Task: estimate the r2SCAN+SOC result for a neutral Se-on-Si antisite in Ba2SiSe5 in Cm (32-atom cell, from the pure elements) (remark: doubtful: it includes the strain energy of another functional's geometry).
Answer: ΔEf 2.82 eV

Q: What does SevenNet-l3i5+D3(BJ) (machine-learned potential) give for Vac_F^0 (5-fold site) in hexagonal Rb2GeF6 in P6_3mc, no. 186 (36-atom cell, μi = μi(pure element))?
A: The ΔEf is 4.66 eV.